crystal  space group  system  method  remark  result
shorted ferroelectric capacitor of (001)-oriented ZrO2 (space group Pca2_1) with VO2-terminated SrVO3(001) electrodes  -  8 cation planes thick, cubic perovskite SrVO3 strained to fit the film, abrupt single-domain model, polarization counted from cubic fluorite  r2SCAN+rVV10  this method missed its lab check; the electrode is strained by up to 6.3%; an electrode reconstructed; sensitive to spin; includes any change in the interface's bonding  electron barrier with polarization pointing away from the electrode minus that with it pointing toward the electrode -1.38 eV; effective screening length of the electrodes -0.084 Å
AlF3(s)  R-3c  etch reaction AlF3(s) + 3 H2O(g) → Al(OH)3(g) + 3 HF(g)  ωB97M-V//r2SCAN+rVV10  only r2SCAN+rVV10 has a lab check's verdict  ΔE_overall per atom removed 4.65 eV
O-O-bond-conserving cleavage of the Si-N bond of Si(NHSiH3)3-NH2 by anionic HO2⁻ in water (cluster model of silicon nitride)  -  3 further explicit waters, etchant at 1 mol/L, associative path  ωB97M-V/SMD//B3LYP-D4  this method missed its lab check  ΔGRC relative to isolated reactants (T = 25 °C) 16.4 kJ mol⁻¹; free energy of the Si–O bond-forming transition state TS1 relative to the isolated reactants at 25 °C 38.3 kJ mol⁻¹; free energy of intermediate 1 (adduct) at 25 °C with respect to the separated reactants 20.5 kJ mol⁻¹; ΔG‡(TS2, H transfer) measured from the separated reactants at 25 °C 44.4 kJ mol⁻¹; ΔG(separated reactants → adduct Int2) at 25 °C 12.8 kJ mol⁻¹; free energy of the product complex with respect to the isolated reactants at 25 °C -26.7 kJ mol⁻¹
gas-phase dissociative ionization e⁻ + Zr(NMe2)(OH) → Zr(OH) + NMe2⁺ (rearranged) + 2 e⁻  -  -  r2SCAN-D4//ωB97X-D3(BJ)  not checked against measurements; a ground state's spin is unsure  thermochemical reaction threshold ΔE(0 K) 9.72 eV